Calculated properties

Crystal  System  Method  Remark  Result
Cl atom transfer from adsorbed SiH2Cl2 to the Si-terminated TaSi2(10-12) surface, leaving SiH2Cl*  -  harmonic transition-state theory on rev-vdW-DF2  this method missed its lab check on barriers  200 °C forward rate constant, log10(k/s⁻¹) 10.0; 300 °C forward rate constant, log10(k/s⁻¹) 10.4; 400 °C forward rate constant, log10(k/s⁻¹) 10.7; log10 of the reverse rate constant in s⁻¹ at 300 °C, per site at unit coverages 5.1; log10 γ at 300 °C, γ = reaction probability per gas-surface collision 0.0
alpha-Al2O3  Be_Al, net charge -1 e  DFT-r2SCAN  -  average partial charge from Bader analysis of 3 aluminum atoms 3.9 Å away from the defect center 2.51 e; Q_O (Bader, single atom at r = 4.4 Å from the defect centre) -1.67 e
clean Mo(110) vs. a-Si3N4, σ(NH2) = 4.3 nm⁻², σ(NH) = 4.3 nm⁻²  initial uptake of MoO2Br2 after the inhibitor aniline (100 Pa; a full layer wherever it stays), precursor partial pressure 10 Pa  transition-state theory on optB88-vdW//r2SCAN+rVV10 (no better than guessing on published processes)  r2SCAN+rVV10 missed its lab check on sticking probabilities; first steps on ideal surfaces, not a film's selectivity; one patch of a glass that a learned potential made; the slab has a lower form; this approach missed its lab check on selectivity  log10[uptake rate on Mo(110) / uptake rate on Si3N4] at 250 °C -9.9; log10[uptake rate on Mo(110) / uptake rate on Si3N4] at 400 °C -8.8; log10[uptake rate on Mo(110) / uptake rate on Si3N4] at 550 °C -8.0
amorphous oxide of In and Zn in the atomic ratio 5:1  O atom (bonded to 2 In and 2 Zn; 3.62 Å from the defect) at an O vacancy (charge 0; the missing O was bonded to 4 In; nearest metals In at 1.8 Å, In at 2.0 Å, In at 2.8 Å, In at 2.8 Å and In at 3.7 Å)  HSE06 on r2SCAN geometries  such values missed their lab check; a learned potential made the glass; the structure isn't a minimum in HSE06; it may ionize in a larger cell; includes a lasting rearrangement of the glass  C_Q(¹⁷O) -3.75 MHz